First-principles data

Calculations on a Si atom (bonded to 4 O at 1.61 to 1.63 Å; 4.9 Å from the defect's centre; 5.0 Å into the amorphous SiO2 from the interface) at a Si dangling bond (backed by three O) (charge 0; spin moment 1 μB; 4.3 Å into the amorphous SiO2 from the interface) in a stack of SiO2 on Si(110) with HSE06 (remark: one small model of the interface) yield an intrinsic-atomic-orbital (IAO) charge of Si (ground state) of 1.84 e.

With HSE06, we obtain for a Si atom (bonded to 1 H at 1.46 Å and 3 C at 1.88 to 1.90 Å; 0.8 Å into the 4H-SiC from the interface at the Si face (0001) of 4H-SiC) in a stack of SiO2 on the {0001} faces of 4H-SiC (remark: one small model of the interface) an intrinsic-atomic-orbital (IAO) charge of Si (ground state) of 0.90 e.